## InGaAl3P5 [Imm2], +1.2% biaxial strain in the (010) plane
DFT (PBEsol) results
largest In–ligand distance in the first coordination shell: 2.530 Å
ε⊥ (normal to the (010) plane): -0.742 %

## orthorhombic ruthenium germanide (RuGe₂) [No. 64], biaxial ε∥ = +2%, (001) plane
r2SCAN meta-GGA results
calculated band gap: 0.0 eV

## orthorhombic ordered Nb₀.₅Ta₀.₅ [No. 65], using the NbW cell parameters
RPBE results
DOS at the Fermi level: 1.309 states/eV per atom
mean magnitude of the group velocity on the Fermi surface: 5.688 10⁵ m/s

## Hf2N2O [Cmc21]
HSE06@PBE results
calculated band gap: 4.5 eV